DFT results

the transition state of the gas-phase protolysis Ir(cod)Cp + HI → Ir(cod)I + CpH, singlet path; cod: 1,5-cyclooctadiene by ωB97X-D3(BJ) -> r(Ir–C) for the bond being broken 2.22 Å, Mayer bond order of the breaking Ir–C bond 1.98, r(H–I) for the bond being broken 2.44 Å, Mayer bond order of the breaking H–I bond 0.24, interatomic distance R(Ir-I) of the incipient bond 3.98 Å, MBO(Ir···I) for the bond being formed 0.13